Simulation summary

coherent, periodic (001) multilayer of perovskite-phase SrTiO3 and SrHfO3, 1:3 cation layers per repeat, no external stress by PBEsol (remark: not checked against measurements) => energy with respect to 0.25 SrTiO3 + 0.75 SrHfO3 in their perovskite phases 40.0 meV per formula unit